Computed values

CsAu₃O₂ [P3̄m1], biaxially strained by -2.25% in the (101̄0) plane; PBE+D3; calculated smallest direct gap: 1.821 eV
ordered AlAs₀.₂₅Sb₀.₇₅ [I4̄2m]; PET-OMAD-S (machine-learned potential); enthalpy of formation: -0.19 eV/atom